Calculated properties

Q: What does PBE0-D3(BJ) on r²SCAN+rVV10 geometries give for one triplet O2 molecule in low-density SiO2 glass (remark: not checked against measurements; the glass is a bond-switching model; the search can miss sites where the gas takes an electron or reacts; in some cells the top is approximate, as no saddle converged, or what the saddle joins is unconfirmed)?
A: The barrier to permeation (highest point of the easiest path through the glass, relative to the free gas, median over 5 cells) is -0.14 eV and the barrier to diffusion (highest point of the easiest path through the glass, relative to the lowest site, median over 5 cells) is 0.09 eV.